Simulation summary

Task: estimate the DFT-PBE result for Ru6GeSi2 in No. 189.
Answer: volumetric mass density 9.713 g/cm³, ⟨d_NN⟩ 2.396 Å, cell length a 6.126 Å, lattice parameter c 3.868 Å and Ru-site bond distance averaged over the first neighbor shell 2.720 Å